Within r2SCAN, Zn2RuZr3 (space group P4/mmm) is found to have an a of 3.298 Å, a lattice parameter c of 9.920 Å, a density ρ of 7.780 g/cm³, a mean NN distance of 2.848 Å and a mean nearest-neighbour (NN) distance of zinc for a coordination number of 8 of 2.874 Å.

Within r2SCAN, MgZrPdAg (space group F-43m) is found to have an a of 6.619 Å.

RbSe (space group P31m) was studied in r2SCAN, where its a equals 9.346 Å and its lattice parameter c equals 6.251 Å.

Within PBEsol, a thin film exposing the (100) face of Ga2Sc4O (ca. 8 Å thick, in the ordered crystal's own setting) is found to have an a of 4.176 Å, a b lattice parameter of 14.45 Å, a mean NN distance of 2.382 Å and a thickness between the outermost atoms of 6.532 Å.

Within r2SCAN, GeSi5 (space group P-6m2) is found to have an a of 3.856 Å and a lattice parameter c of 19.13 Å.

Within r2SCAN, InTlF3 (space group C2/m) is found to have an a of 15.27 Å, a b lattice parameter of 4.338 Å, a lattice parameter c of 5.752 Å, a density ρ of 6.753 g/cm³, a mean NN distance of 2.228 Å and an interaxial angle β in the conventional cell of 103.8 deg.

Within r2SCAN, indium substituting for palladium (next to 8 Pd and 4 Sc) in Pd6ScLa (space group P4/mmm) (1/24 substitution) is found to have an a of 4.141 Å, a lattice parameter c of 8.058 Å, a mean dopant–neighbour distance over the 12 closest atoms of 2.883 Å and a ΔV_atom/V_atom of 0.973 %.

Cadmium substituting for magnesium in Mg4P6N12S (space group I-43m) (1/8 substitution) was studied in r2SCAN, where its a equals 8.309 Å, its mean dopant–neighbour distance over the 3 closest atoms equals 2.242 Å and its ΔV_atom/V_atom equals 0.853 %.

Within r2SCAN, BaAu2AlSn (space group P4/nmm) is found to have an a of 4.786 Å and a lattice parameter c of 10.71 Å.

Within r2SCAN, Hf2O (space group Pnnm) is found to have an a of 5.073 Å, a b lattice parameter of 5.704 Å, a lattice parameter c of 3.160 Å, a density ρ of 13.55 g/cm³, a mean NN distance of 2.262 Å and a smallest interatomic separation of 2.262 Å.

Bismuth substituting for tin (site 1 of 3) in Sn7Ir5 (space group I4mm) (1/21 substitution) was studied in r2SCAN, where its a equals 8.590 Å, its lattice parameter c equals 6.524 Å, its mean dopant–neighbour distance over the 5 closest atoms equals 2.766 Å and its ΔV_atom/V_atom equals 0.625 %.

Molybdenum substituting for titanium (8-fold site) in CuTi5Sb3 (space group P6_3/mcm) (1/20 substitution) was studied in r2SCAN, where its a equals 8.134 Å, its lattice parameter c equals 5.476 Å, its mean dopant–neighbour distance over the 8 closest atoms equals 2.843 Å and its ΔV_atom/V_atom equals -0.298 %.

SnPtSe (space group Pca2_1) was studied in HSE06, where its a equals 6.285 Å, its b lattice parameter equals 6.301 Å, its lattice parameter c equals 6.259 Å, its density ρ equals 10.53 g/cm³, its mean NN distance equals 2.599 Å and its mean nearest-neighbour (NN) distance of tin for a coordination number of 4 equals 2.640 Å.

chalcopyrite ZnSiN2 was studied in r2SCAN, where its a equals 4.441 Å and its lattice parameter c equals 8.299 Å.

Within PBEsol, HfGeN2O (space group Cm) is found to have an a of 11.38 Å, a b lattice parameter of 3.215 Å and a lattice parameter c of 5.395 Å.

Within r2SCAN, Al6VTa (space group P4/mmm) is found to have an a of 3.792 Å and a lattice parameter c of 8.369 Å.

Y6Li2Cu10Sn3Ge9 (space group P2) (far pair) was studied in r2SCAN, where its a equals 5.829 Å, its b lattice parameter equals 10.43 Å, its lattice parameter c equals 9.215 Å and its d_min(Li–Li) equals 5.904 Å.

Within r2SCAN, selenium substituting for bromine in PbCs2GeBr6 (space group Fm-3m) (dopant: Se, 4.17%) is found to have an a of 11.45 Å, a mean dopant–neighbour distance over the 2 closest atoms of 2.642 Å and a ΔV_atom/V_atom of -0.477 %.

Within r2SCAN, Sn substituting for Ti (site 2 of 2) in D024 TiPd3 (space group P63/mmc) (1 in 12) is found to have an a of 5.521 Å, a lattice parameter c of 9.006 Å, a mean dopant–neighbour distance over the 12 closest atoms of 2.809 Å and a ΔV_atom/V_atom of 0.693 %.

Sodium substituting for aluminum in AlWO4 (space group C2/m) (1/6 substitution) was studied in r2SCAN, where its a equals 9.170 Å, its b lattice parameter equals 5.846 Å, its lattice parameter c equals 4.586 Å, its mean dopant–neighbour distance over the 6 closest atoms equals 2.171 Å and its ΔV_atom/V_atom equals 3.361 %.

Within r2SCAN, MgPtNiAl (space group F-43m) is found to have an a of 6.036 Å.

A thin film exposing the (100) face of Sn2AgLa2 (ca. 8 Å thick, in the ordered crystal's own setting) was studied in PBEsol, where its a equals 4.842 Å, its b lattice parameter equals 7.576 Å, its mean NN distance equals 3.044 Å and its thickness between the outermost atoms equals 6.423 Å.

FeCaPN (space group P4/nmm) was studied in r2SCAN, where its a equals 3.646 Å, its lattice parameter c equals 8.009 Å, its density ρ equals 4.394 g/cm³, its mean NN distance equals 1.960 Å and its ⟨dNN⟩ for N equals 1.647 Å.

Within r2SCAN, Sr substituting for Ca in Ca2Al2O5 (space group Ima2) (1 in 8) is found to have an a of 14.47 Å, a b lattice parameter of 5.417 Å, a lattice parameter c of 5.249 Å, a mean dopant–neighbour distance over the 7 closest atoms of 2.514 Å and a ΔV_atom/V_atom of 1.321 %.